Simulation summary

At the r²SCAN level, tetragonal Hf4MoSi3 (hafnium molybdenum silicide) (#140) ((110) plane strained biaxially by +1.6%) shows a perpendicular strain ε_⊥ along the (110) normal of -0.802 %.
At the r²SCAN level, tetragonal Ti-Co-Al compound TiCo4Al3 (#123) ((110) plane strained biaxially by -2.4%) shows a perpendicular strain ε_⊥ along the (110) normal of 1.668 %.
According to GGA-PBEsol, tetragonal SrNiMnGe2 (strontium nickel manganese germanide) (#119) ((110) plane strained biaxially by -1%) has a perpendicular strain ε_⊥ along the (110) normal of 0.938 %.
At the r²SCAN level, tetragonal ordered Ta0.5Nb0.5Zn2Tl (#123) ((110) plane strained biaxially by -1%) shows a perpendicular strain ε_⊥ along the (110) normal of 0.745 %.